At the r2SCAN ΔSCF on HSE06 geometries level, a Ge atom (bonded to 3 Si at 2.40 to 2.69 Å and 1 Ge at 2.45 Å; 3.5 Å from the defect's centre; 4.7 Å into the Si0.5Ge0.5 from the interface) at a Ge vacancy (charge -2; 2.1 Å into the Si0.5Ge0.5 from the interface) in a stack of epi-Si₀.₅Ge₀.₅ on (001) Si with no strain relaxation (remark: atoms' shifts narrowly missed their lab check; one small model of the interface) shows a Ge 2p binding energy minus its average over interior sites of the Si₀.₅Ge₀.₅ without the defect of -0.87 eV.
At the PBEsol ΔSCF on r2SCAN geometries level, the Ge_{Si}–As_{Si} complex in 4H-SiC (4H polytype, charge +1, on the Si site with 4 C at 1.88 to 1.89 Å and the Si site with 4 C at 1.89 to 1.90 Å, atom: Ge with 4 C at 1.95 to 1.98 Å, part of the defect) (remark: such values missed their lab check) shows a Ge 2p core-level shift with respect to Ge_Si in the 0 charge state of 0.43 eV.
At the HSE06 ΔSCF on r2SCAN geometries level, the Si_{Ge}–Bi_{Ge} complex in diamond-cubic Ge (at the measured lattice, charge +1, atom: Ge with 3 Ge at 2.44 Å and 1 Bi at 2.69 Å, 2.7 Å from the defect) (remark: such values missed their lab check; one k-point can split like atoms by about 0.3 eV) shows a Ge 2p core-electron binding energy shift (ΔCEBE) relative to the pristine lattice of 0.38 eV.
According to r2SCAN ΔSCF, the point defect Rh_{Ge} in argutite (GeO₂) (charge -1, atom: Ge with 6 O at 1.84 to 1.92 Å, 2.9 Å from the defect) (remark: such values missed their lab check) has a Ge 2p core-electron binding energy shift (ΔCEBE) relative to the pristine lattice of -0.60 eV, an initial-state term of ΔEB(Ge 2p) (defective minus perfect crystal) of -0.56 eV and a screening contribution to the Ge 2p binding-energy shift with respect to the pristine crystal of -0.04 eV.